DFT results

We ran rev-vdW-DF2 on a slab model of the (100) surface of CaRuSn (slab thickness of about 9 Å, surface indexed in the ordered cell) and found that its computed band gap is 0.00 eV.

When Mn₂Rh₃Si (space group Cmmm) is calculated with PBEsol, the volume is 13.2 Å³ per atom.